Computed values

compound  space group  case  method  result
ordered PbGe<sub>0.4</sub>Sn<sub>0.6</sub>  Imm2  +2% biaxial strain in the (010) plane  r²SCAN  maximum first-shell Sn–neighbour separation r<sub>max</sub> 2.940 angstrom; ε<sub>⊥</sub> (normal to the (010) plane) -1.742 %
Cu4SnGeTe6  Cm  +0.5% uniaxial strain along [010]  r²SCAN  maximum first-shell Sn–neighbour separation r<sub>max</sub> 2.861 angstrom; avg. transverse strain ε<sub>T</sub> -0.146 %
ordered Sn<sub>2</sub>Ge<sub>0.5</sub>Si<sub>0.5</sub>C  Pm  at 8 GPa  r²SCAN  maximum first-shell Sn–neighbour separation r<sub>max</sub> 2.762 angstrom; ΔV/V -10.41 %
Cd<sub>2</sub>Pb<sub>3</sub>Sn<sub>3</sub>S<sub>8</sub>  Pmm2  -  r²SCAN  maximum first-shell Sn–neighbour separation r<sub>max</sub> 3.181 angstrom